Calculated properties

Task: estimate the r2SCAN result for the HfTaNb (112̄0) surface [P3m1] (slab thickness = 7.0 Å).
Answer: calculated band gap Eg 0.00 eV

Task: estimate the MN12-SX result for Mg3Zn3S4Se2 [P3m1].
Answer: calculated largest energy gap near the Fermi level 3.006 eV and calculated energy separation between the highest filled and lowest empty states 3.006 eV

Task: estimate the MACE-MPA-0 (machine-learned potential) result for Sc2RhGeSi [C2/m].
Answer: polycrystalline shear modulus in the Voigt-Reuss-Hill approximation 60.79 GPa, VRH-averaged elastic modulus E 153.1 GPa, Poisson's ratio (Voigt–Reuss–Hill average) 0.260, longitudinal wave velocity of the polycrystalline aggregate 5.804 km/s, aggregate shear-wave velocity VS 3.308 km/s and Debye temperature (elastic) 421.2 K

Task: estimate the GW (G0W0@r²SCAN) result for Cu2Zn3HgB2Se8 [C2].
Answer: calculated band gap Eg 1.29 eV

Task: estimate the BEEF-vdW result for the L12 Ni₃Ge (311) surface (slab thickness = 6.4 Å).
Answer: work function Φ 4.85 eV

Q: What does r²SCAN+rVV10 give for a neutral Mo-on-S antisite defect (Mo(S)) (site 3 of 5) in Mo₃S₅Se [P3m1] (36-atom supercell)?
A: The average outward displacement of the defect's nearest neighbors is -0.063 Å and the largest atomic shift in the host crystal is 0.088 Å.

Task: estimate the r2SCAN result for Ga substituting for Al (next to 2 Al and 6 Au) in La2Au7Al3 [P2/m] (1 in 6).
Answer: cell parameter a 5.802 Å, b-axis lattice constant 4.487 Å, c-axis lattice parameter 9.321 Å, average bond length at the dopant site (8 nearest neighbors) 2.797 Å and relative change in mean atomic volume 0.102 %

Task: estimate the r²SCAN+rVV10 result for a sheet of TlCuS [P4/nmm] (1 layer).
Answer: cleaving energy 0.46 J/m²

Q: What does r2SCAN give for an Al dopant on a Sn site (Al(Sn)) in BaAg₂SnSe₃Te [P1] (1 of 4 replaced) (remark: doubtful)?
A: The ΔE_sub is -1.14 eV.

Q: What does rev-vdW-DF2 give for a Cl dopant on a N site (Cl(N)) (site 3 of 4) in Ta₃W₃C₂N₄ [P3m1] (1 of 16 replaced)?
A: The density of states within about 0.4 eV of the Fermi energy is 0.244 states/eV per atom.

Task: estimate the PET-OMat-S (machine-learned potential) result for a neutral Se vacancy in Sc2BiSe [R3m] (28-atom cell, from the pure elements).
Answer: ΔEf 4.09 eV

Task: estimate the LDA result for a sheet of MnTa₂F₁₂ [P1̄] (1-layer).
Answer: net magnetization 0.33 μB/atom

Task: estimate the LDA result for a neutral Sb vacancy (V(Sb)) (site 3 of 7) in In₄Al₃Sb₇ [Cm] (42-atom supercell).
Answer: calculated energy separation between the highest filled and lowest empty states 0.000 eV and calculated largest energy gap near the Fermi level 0.204 eV

Q: What does PBEsol give for a S dopant on an O site (S(O)) (site 2 of 3) in KInGe₂O₆ [C2/c] (1 of 24 replaced)?
A: The ΔE_sub is 3.01 eV.

Task: estimate the HISS result for a Rh dopant on an Ir site (Rh(Ir)) (13-fold site) in Ir₃Si [I4/mcm] (Rh doping level: 16.7%).
Answer: density of states within about 0.4 eV of the Fermi energy 0.370 states/eV per atom

Task: estimate the r²SCAN+D4 result for Cd₄ZnSeTe₄ [Cm].
Answer: calculated band gap Eg 1.09 eV

Q: What does N12-SX give for MgIrP [P6̄2m]?
A: The density of states within about 0.4 eV of the Fermi energy is 0.151 states/eV per atom.

When undoped Sc2S3 (Fddd) is measured, the band gap is 2.8 eV.
Task: estimate the r²SCAN+D3(BJ)-ATM result for a C dopant on a S site (C(S)) (site 1 of 2) in Sc₂S₃ [Fddd] (1 of 24 replaced).
Answer: calculated largest energy gap near the Fermi level 1.138 eV and calculated energy separation between the highest filled and lowest empty states 1.138 eV

Q: What does PBEsol give for the KCd₂Zn₂As₃ (112̄0) surface [R3̄m] (slab thickness = 4.2 Å)?
A: The ionisation energy is 4.36 eV.

Task: estimate the rev-vdW-DF2 result for a Ge dopant on an In site (Ge(In)) (8-fold site) in Sr₃Mg₂In₉ [C2/m] (1 of 18 replaced) (remark: doubtful: it includes the strain energy of another functional's geometry).
Answer: ΔE_sub 0.21 eV

Task: estimate the PET-OMAD-S (machine-learned potential) result for the (11-20) surface of ScVB4 [P6/mmm] (6.0 Å film).
Answer: surface formation energy 3.29 J/m²

Task: estimate the PBEsol result for the (11-20) surface of Co3Ag3Cu [R3m] (6.7 Å film).
Answer: mean nearest-neighbour distance 2.461 Å, film thickness measured between the outermost atomic centers 5.662 Å and smallest interatomic separation 2.223 Å

Q: What does r2SCAN give for Ga₁₅HgP₈As₈ [P1]?
A: The cell parameter a is 9.636 Å, the b-axis lattice constant is 9.638 Å and the c-axis lattice parameter is 9.650 Å.

Task: estimate the r2SCAN result for a C dopant on a N site (C(N)) (site 1 of 2) in Hf₂ZrN₂ [R3m] (1 of 14 replaced).
Answer: cell parameter a 3.227 Å, c-axis lattice parameter 23.71 Å, average bond length at the dopant site (6 nearest neighbors) 2.292 Å and relative change in mean atomic volume 0.606 %